Computed values

When NO adsorbed on H-terminated Si(111), with one H on each top Si atom (coverage 0.87 per nm², reacted: its N on 2 Si, inserted into a surface bond, and in the surface 1 Si-Si bond opened) is calculated with rev-vdW-DF2//r²SCAN+rVV10 (remark: not checked against measurements; other products may be lower), the reactive adsorption energy from the gas (negative if exothermic) is -0.46 eV.